Computed values

Formula, Symmetry, Functional, Result, experiment
LaCeBr5, P21/m, r²SCAN+U, energy above hull 1 meV/atom; density 4.91 g/cm³, -
Pd15AlSn4, P4/mmm, r2SCAN, permittivity at 633 nm (ε1) -8.2; permittivity at 633 nm (ε2) 34, -
C24H27N3O8SZn, P1, r²SCAN+rVV10, "electrons per atom (filled shells, C 2p) 2.8; band centre from the valence band top (filled shells, C 2p) -4.59 eV; electrons per atom (filled shells, O 2p) 4.8; band centre from the valence band top (filled shells, O 2p) -3.29 eV; electrons per atom (filled shells, S 3p) 1.5; band centre from the valence band top (filled shells, S 3p) -6.89 eV", -
Cm2PoS2, P-3m1, r²SCAN+rVV10, volume 28.4 Å³/atom, -
scandium(III) telluride, Immm, r²SCAN+rVV10, shear modulus 28.1 GPa; Young's modulus 68.1 GPa; Poisson ratio 0.21; density 5.24 g/cm³; hydrostatic bulk modulus 37.3 GPa; universal anisotropy index 0.68, Sc2Te3 (phase not stated): density 5.29 g/cm³
C30H18N4, P-1, HSE06, calculated band gap 1.15 eV, -
HfRh3B, Pm-3m, r2SCAN, colour CIELAB (L*) 72; colour CIELAB (a*) 6; colour CIELAB (b*) -13; colour CIELAB (C*) 14, -
LaY9In2, P4/mmm, r2SCAN, quadrupole coupling size (In) 28.6 MHz; highest NQR line (In) 4.77 MHz, -
GdCuPb, P63mc, r2SCAN, largest spin moment within a sphere 7.12 μB; best other order less best altermagnet -19 meV per magnetic atom, -
KNaCa2Br6, R3, r²SCAN+rVV10, calculated band gap 5.24 eV, -
Sr2TeF2, I4/mmm, r2SCAN, calculated band gap 2.83 eV, -
PdC10N2H8I2Cl2, P-1, r²SCAN+rVV10, "electrons per atom (filled shells, N 2p) 3.4; band centre from the valence band top (filled shells, N 2p) -5.61 eV; electrons per atom (filled shells, H 1s) 0.7; band centre from the valence band top (filled shells, H 1s) -6.62 eV; electrons per atom (filled shells, Pd 4d) 8.7; band centre from the valence band top (filled shells, Pd 4d) -1.75 eV", -